DFT results

| compound | space group | case | method | result |
|---|---|---|---|---|
| Fe7Ru | #225 | - | SevenNet-l3i5 (machine-learned potential) | lowest optical phonon at the zone centre (negative if imaginary) 32.13 cm⁻¹ |
| RbKBrI | #123 | (110)-plane biaxial strain: +1.6% | GGA-PBEsol | lowest optical phonon at the zone centre (negative if imaginary) 24.88 cm⁻¹; mean electronic relative permittivity 2.708; long-wavelength refractive index (mean over directions) 1.645 |
| HfRh2Al5 | #8 | - | PET-OMAD-S (machine-learned potential) | lowest optical phonon at the zone centre (negative if imaginary) 51.06 cm⁻¹ |
| Cd6HgTe7 | #160 | - | Stillinger-Weber (force field) | lowest optical phonon at the zone centre (negative if imaginary) 20.46 cm⁻¹ |
| LaRuSbO6 | #149 | - | optPBE-vdW | lowest optical phonon at the zone centre (negative if imaginary) 118.1 cm⁻¹ |
| Pb2AuO2I | #166 | - | GGA-PBEsol | lowest optical phonon at the zone centre (negative if imaginary) 27.53 cm⁻¹; mean electronic relative permittivity 7.607; long-wavelength refractive index (mean over directions) 2.758 |
| Ti5Cu7 | #164 | - | SevenNet-l3i5 (machine-learned potential) | lowest optical phonon at the zone centre (negative if imaginary) 50.89 cm⁻¹ |
| Cr2Ir2Co2GaSi | #115 | - | r²SCAN | lowest optical phonon at the zone centre (negative if imaginary) 107.6 cm⁻¹ |